First-principles data

We ran DFT-PBEsol on Ca1 Pd1 Si3 [I4mm] and found that its formation energy per atom is -0.60 eV/atom.
When Ir1 Re3 W1 [Amm2] (no spin) is calculated with DFT (r2SCAN), the formation energy per atom is -0.06 eV/atom.
When Li2Pd2H3 [P4/mmm] is calculated with DFT (r2SCAN), the formation energy per atom is -0.35 eV/atom.
When Ge3 S8 Si1 [C2] is calculated with r2SCAN+rVV10, the formation energy per atom is -0.47 eV/atom.
When Mg1 Ni1 O9 P2 Ti1 [Pnma] is calculated with r2SCAN+U, the formation energy per atom is -2.63 eV/atom.
We ran DFT (r2SCAN) on O3 Sr1 Ti1 [Ima2] and found that its formation energy per atom is -3.45 eV/atom. Experiment gives O3 Sr1 Ti1 (Pm-3m) a formation enthalpy of -1680.7 kJ/mol (298 K).
We ran DFT-PBEsol on NaBaMgGaSe4 [I-4] and found that its formation energy per atom is -1.24 eV/atom.
When ZnIn2GeN4 [Pc] is calculated with r2SCAN+rVV10, the formation energy per atom is -0.26 eV/atom.
We ran DFT (r2SCAN) on Tm5H4F11 [P-3m1] and found that its formation energy per atom is -3.39 eV/atom.
We ran DFT (r2SCAN) on Sc4GaGe3O4 [P-42m] and found that its formation energy per atom is -2.25 eV/atom.
We ran r2SCAN+rVV10 on O6 S1 Si3 [Cm] (no spin) and found that its formation energy per atom is -2.67 eV/atom.
When As2 Bi17 [R3] is calculated with r2SCAN+rVV10, the formation energy per atom is 0.01 eV/atom.